| formula | functional | remark | adatom–surface-atom exchange energy [eV] |
|---|---|---|---|
| single Rh adatom on a pseudomorphic two-layer Co film on Rh(111) | DFT-PBEsol | it's partly embedded in the top layer; the added element's arrangement is assumed | -0.138 |